Calculated properties

Task: estimate the DFT-r2SCAN result for monoclinic CaB2S3O13 in P21/m, #11.
Answer: minimum B–O interatomic distance 1.41 angstrom, minimum S–O interatomic distance 1.43 angstrom and minimum Ca–O interatomic distance 2.38 angstrom